Simulation summary

Q: What does the learned potential PET-MAD, at its own relaxed structure and not DFT's give for hexagonal La2AgSi3 (P-6m2)?
A: The volume after relaxation with a machine learning potential is 22.71 Å3/atom, the formation energy ΔE_f with structures relaxed and evaluated by a machine-learned interatomic potential is -0.661 eV atom⁻¹ and the ΔE_MLIP vs. competing phases (all phases MLIP-relaxed) is 62 meV atom⁻¹.

Task: estimate the the learned potential PET-MAD, at its own relaxed structure and not DFT's result for Sr2Ga2I (R-3m).
Answer: volume after relaxation with a machine learning potential 30.30 Å3/atom, formation energy ΔE_f with structures relaxed and evaluated by a machine-learned interatomic potential -1.073 eV atom⁻¹ and ΔE_MLIP vs. competing phases (all phases MLIP-relaxed) -73 meV atom⁻¹

Q: What does the learned potential PET-MAD, at its own relaxed structure and not DFT's give for tetragonal Zr2Tc (I4/mmm)?
A: The volume after relaxation with a machine learning potential is 20.03 Å3/atom, the formation energy ΔE_f with structures relaxed and evaluated by a machine-learned interatomic potential is -0.388 eV atom⁻¹ and the ΔE_MLIP vs. competing phases (all phases MLIP-relaxed) is -26 meV atom⁻¹.

Q: What does the learned potential PET-MAD, at its own relaxed structure and not DFT's give for trigonal Mg2Ga2N (P-3m1)?
A: The volume after relaxation with a machine learning potential is 15.77 Å3/atom, the formation energy ΔE_f with structures relaxed and evaluated by a machine-learned interatomic potential is -0.441 eV atom⁻¹ and the ΔE_MLIP vs. competing phases (all phases MLIP-relaxed) is 72 meV atom⁻¹.

Task: estimate the the learned potential PET-MAD, at its own relaxed structure and not DFT's result for orthorhombic SrPdSbAs (Ama2).
Answer: volume after relaxation with a machine learning potential 27.07 Å3/atom, formation energy ΔE_f with structures relaxed and evaluated by a machine-learned interatomic potential -0.794 eV atom⁻¹ and ΔE_MLIP vs. competing phases (all phases MLIP-relaxed) 83 meV atom⁻¹

Task: estimate the the learned potential PET-MAD, at its own relaxed structure and not DFT's result for cubic PaRh2In (Fm-3m).
Answer: volume after relaxation with a machine learning potential 18.74 Å3/atom, formation energy ΔE_f with structures relaxed and evaluated by a machine-learned interatomic potential -0.780 eV atom⁻¹ and ΔE_MLIP vs. competing phases (all phases MLIP-relaxed) 117 meV atom⁻¹

Task: estimate the the learned potential PET-MAD, at its own relaxed structure and not DFT's result for trigonal YZr2As3 (P-3m1).
Answer: volume after relaxation with a machine learning potential 21.66 Å3/atom, formation energy ΔE_f with structures relaxed and evaluated by a machine-learned interatomic potential -1.470 eV atom⁻¹ and ΔE_MLIP vs. competing phases (all phases MLIP-relaxed) 30 meV atom⁻¹

Task: estimate the the learned potential PET-MAD, at its own relaxed structure and not DFT's result for tetragonal ScZr2C2N (I4/mmm).
Answer: volume after relaxation with a machine learning potential 12.60 Å3/atom, formation energy ΔE_f with structures relaxed and evaluated by a machine-learned interatomic potential -1.359 eV atom⁻¹ and ΔE_MLIP vs. competing phases (all phases MLIP-relaxed) 45 meV atom⁻¹

Task: estimate the the learned potential PET-MAD, at its own relaxed structure and not DFT's result for PaOsGa2 (Cmcm).
Answer: volume after relaxation with a machine learning potential 18.17 Å3/atom, formation energy ΔE_f with structures relaxed and evaluated by a machine-learned interatomic potential -0.530 eV atom⁻¹ and ΔE_MLIP vs. competing phases (all phases MLIP-relaxed) 56 meV atom⁻¹

Task: estimate the the learned potential PET-MAD, at its own relaxed structure and not DFT's result for tetragonal Cd2InBS4 (I-42m).
Answer: volume after relaxation with a machine learning potential 21.33 Å3/atom, formation energy ΔE_f with structures relaxed and evaluated by a machine-learned interatomic potential -0.546 eV atom⁻¹ and ΔE_MLIP vs. competing phases (all phases MLIP-relaxed) 165 meV atom⁻¹

Task: estimate the the learned potential PET-MAD, at its own relaxed structure and not DFT's result for rhombohedral Au4Hg2Pb (R-3m).
Answer: volume after relaxation with a machine learning potential 21.73 Å3/atom, formation energy ΔE_f with structures relaxed and evaluated by a machine-learned interatomic potential 0.011 eV atom⁻¹ and ΔE_MLIP vs. competing phases (all phases MLIP-relaxed) 40 meV atom⁻¹

Task: estimate the the learned potential PET-MAD, at its own relaxed structure and not DFT's result for CsAu4 (P63/mmc).
Answer: volume after relaxation with a machine learning potential 35.07 Å3/atom, formation energy ΔE_f with structures relaxed and evaluated by a machine-learned interatomic potential -0.247 eV atom⁻¹ and ΔE_MLIP vs. competing phases (all phases MLIP-relaxed) 6 meV atom⁻¹

Q: What does the learned potential PET-MAD, at its own relaxed structure and not DFT's give for tetragonal Rb2Cd2In3As (P4/nmm)?
A: The volume after relaxation with a machine learning potential is 30.13 Å3/atom, the formation energy ΔE_f with structures relaxed and evaluated by a machine-learned interatomic potential is -0.287 eV atom⁻¹ and the ΔE_MLIP vs. competing phases (all phases MLIP-relaxed) is 55 meV atom⁻¹.

Task: estimate the the learned potential PET-OMATPES, at its own relaxed structure and not DFT's result for tetragonal YNiTe (P4/nmm).
Answer: volume after relaxation with a machine learning potential 20.11 Å3/atom, formation energy ΔE_f with structures relaxed and evaluated by a machine-learned interatomic potential -0.799 eV atom⁻¹ and ΔE_MLIP vs. competing phases (all phases MLIP-relaxed) 327 meV atom⁻¹

Task: estimate the the learned potential PET-OMATPES, at its own relaxed structure and not DFT's result for cubic Ca4CrRh6Ge6 (Im-3m).
Answer: volume after relaxation with a machine learning potential 17.86 Å3/atom, formation energy ΔE_f with structures relaxed and evaluated by a machine-learned interatomic potential -0.728 eV atom⁻¹ and ΔE_MLIP vs. competing phases (all phases MLIP-relaxed) 75 meV atom⁻¹

Task: estimate the the learned potential PET-MAD, at its own relaxed structure and not DFT's result for cubic Zr3NbCN3 (Pm-3m).
Answer: volume after relaxation with a machine learning potential 12.06 Å3/atom, formation energy ΔE_f with structures relaxed and evaluated by a machine-learned interatomic potential -1.516 eV atom⁻¹ and ΔE_MLIP vs. competing phases (all phases MLIP-relaxed) 105 meV atom⁻¹